First-principles data

formula & symmetry & system & functional & remark & result \\
\hline
Mg2TeO5 & C2/c, No. 15 & n-type carriers & HSE06 + spin-orbit coupling & - & Seebeck coefficient at 900 K and a carrier concentration of 1e+18 cm⁻³ -537 uV/K; Seebeck coefficient at 900 K and a carrier concentration of 1e+19 cm⁻³ -340 uV/K; Seebeck coefficient at 900 K and a carrier concentration of 1e+20 cm⁻³ -159 uV/K \\
gamma0-MgLi2SiO4 & - & positive charge carriers (holes) & HSE06 + spin-orbit coupling & The holes are so heavy that they may hop rather than move in bands, which the calculation assumes & Seebeck coefficient at 900 K and a carrier concentration of 1e+18 cm⁻³ 846 uV/K; Seebeck coefficient at 900 K and a carrier concentration of 1e+19 cm⁻³ 648 uV/K; Seebeck coefficient at 900 K and a carrier concentration of 1e+20 cm⁻³ 450 uV/K; Seebeck coefficient at 900 K and a carrier concentration of 1e+21 cm⁻³ 251 uV/K \\
K2P3 & Fmmm, No. 69 & positive charge carriers (holes) & r2SCAN + spin-orbit coupling & The undoped crystal's own electrons and holes change the coefficient by 10 μV/K or more up to 10¹⁸ per cm³ at 900 K, and the second set's often at heavier doping and lower temperature too. Those values hang on the gap, and on giving electrons and holes the same relaxation time. r2SCAN usually makes a gap too narrow. HSE06 gives these bands a gap of 1.28 eV & Seebeck coefficient at 900 K and a carrier concentration of 1e+18 cm⁻³ 442 uV/K; Seebeck coefficient at 900 K and a carrier concentration of 1e+19 cm⁻³ 431 uV/K; Seebeck coefficient at 900 K and a carrier concentration of 1e+20 cm⁻³ 242 uV/K; Seebeck coefficient at 900 K and a carrier concentration of 1e+21 cm⁻³ 82 uV/K \\
ScZnAg2F7 & Imm2, No. 44 & n-type carriers & r2SCAN + spin-orbit coupling & - & Seebeck coefficient at 900 K and a carrier concentration of 1e+18 cm⁻³ -568 uV/K; Seebeck coefficient at 900 K and a carrier concentration of 1e+19 cm⁻³ -371 uV/K; Seebeck coefficient at 900 K and a carrier concentration of 1e+20 cm⁻³ -184 uV/K \\